Simulation summary

We ran DFT-r2SCAN on SSbTi2 (space group R3m) and found that its basal-plane resistivity scaling figure of merit (ρ0λ) is 12.80 10⁻¹⁶ Ω m² and its ρ × λ parallel to the c axis is 13.92 10⁻¹⁶ Ω m².